Task: estimate the PET-OMat-S (machine-learned potential) result for Ni₆Pt₂CoCu₅ (Cm, No. 8).
Answer: Debye temperature from elastic wave velocities 343.5 K